First-principles data

| Crystal | Space group | System | Method | Remark | Result |
|---|---|---|---|---|---|
| TaIrAu | Imm2 | - | SevenNet-0 (machine-learned potential) | doubtful: it relaxed to a cell whose proportions differ from the given one's by over 8% | B_0 166 GPa |
| ZnN6 | No. 14 | (100)-plane biaxial strain: +1% | r2SCAN+D3(BJ) | - | atomic volume 13.6 A^3/atom |